First-principles data

La₂CdCoO₆ [R3̄]; r²SCAN+U; quadrupole coupling size (O): 5.68 MHz; highest NQR line (O): 1.68 MHz
LaRh₂Sn₂ [P4/nmm]; r2SCAN; electrons per atom (filled shells, La 5d): 2.0; band centre from the Fermi level (filled shells, La 5d): -2.34 eV; electrons per atom (filled shells, La 4f): 0.2; band centre from the Fermi level (filled shells, La 4f): -1.64 eV; electrons per atom (filled shells, Rh 4d): 8.5; band centre from the Fermi level (filled shells, Rh 4d): -2.43 eV
Ir4Sn3Si [Pm]; r2SCAN; mean Bader basin volume (Ir): 21.0 Å³; mean Bader basin volume (Sn): 16.6 Å³; mean Bader basin volume (Si): 11.1 Å³
ordered Hf₀.₇₅Zr₀.₂₅O₂ [P1]; r2SCAN; bulk over shear modulus: 1.89; longitudinal sound speed: 6.31 km/s; transverse sound speed: 3.52 km/s; mean sound speed: 3.92 km/s; Debye temperature: 521 K; minimum lattice thermal conductivity: 1.5 W/(m K)
CuMnTe₄ [P2₁/c]; r²SCAN+rVV10; states at the Fermi level: 0.33 per eV per atom
Eu2RhSbO7 [Imma]; r2SCAN; mean Bader charge (Eu): 2.02 e; mean Bader charge (Rh): 1.52 e; mean Bader charge (Sb): 3.05 e; mean Bader charge (O): -1.23 e
Sc4Au2In5 [P2/m]; r2SCAN; volume: 21.9 Å³/atom
Y₂PdGe₃ [Fmmm]; r2SCAN; mean interband ε2 from 800 to 2500 nm: 17
TaNb₂Se₄ [C2/m]; r2SCAN; log moment slope with log volume: 4.32; hydrostatic bulk modulus: 92.8 GPa
Cs₂AgNpI₆ [P3̄m1]; r²SCAN+rVV10; net moment: 0.40 μB/atom
La₃Te₅ [P6₃/mcm]; r²SCAN+rVV10; colour CIELAB (L*): 67; colour CIELAB (a*): -2; colour CIELAB (b*): -5; colour CIELAB (C*): 6
RhPSe [Pca2₁]; r2SCAN; elastic constant (C44): 81.5 GPa; elastic constant (C55): 85.5 GPa; elastic constant (C66): 83.8 GPa